Computed values

HfO₂(001) (monoclinic, clean surface), surface O atom (bonded to 2 Hf, and to Si of the adsorbate; 0.3 Å above the adsorbate-free surface's top heavy atom) beside reacted Si2Cl6 (split into Cl4Si2 (on O) and 2 × Cl (on Hf)), adsorbate coverage of 0.95 per nm² / r2SCAN+rVV10 (remark: the surface is metastable, as it has a lower form; other products may be lower) / shortest bond length O-Hf: 2.18 Å / longest bond length O-Hf: 2.19 Å / bond length O-Si (to the adsorbate): 1.65 Å